First-principles data

a slab model of the monoclinic ZrO2 (001) surface (P21/c, free-standing, 6 cation layers) (2 × 1 lateral supercell, no passivation, Ta_Zr ×1 and N_O ×1 per 54 Å² cell, dopants in the mid-slab layers) was studied in r2SCAN on r2SCAN+rVV10 geometries (remark: not checked against measurements), where its incorporation energy of Ta from monoclinic TaON, with monoclinic ZrO2 as by-product equals 0.532 eV per Ta and its doping-induced change in vacuum-level offset (absolute value) equals 0.17 eV.
Within r2SCAN+rVV10, a free-standing rutile (P42/mnm) TiO2(110) slab with 6 cation layers (2 × 1 lateral supercell, no passivation, Ta_Ti ×1 and N_O ×1 per 38 Å² cell, dopants in the mid-slab layers) (remark: not checked against measurements) is found to have a solution energy (taking up monoclinic TaON and giving off rutile TiO2) of 0.656 eV per Ta and a doping-induced change in vacuum-level offset (absolute value) of 0.12 eV.